formula & case & method & remark & Bader charge of the reacting Ni atom at the transition state [e] & Bader charge of the reacting Si atom at the transition state [e] & Bader charge of the reacting Mo atom at the transition state [e] & Bader charge of the reacting Cl atom at the transition state [e] \\
\hline
bare NiSi(010) slab cut from the Pnma cell with b as its shortest edge & reaction MoOCl4 → MoOCl3* + Cl*, 1.13 nm² supercell & r2SCAN+rVV10 & a structure isn't fully relaxed; the slab has a lower form & -0.27 & 0.85 & 1.62 & -0.76 \\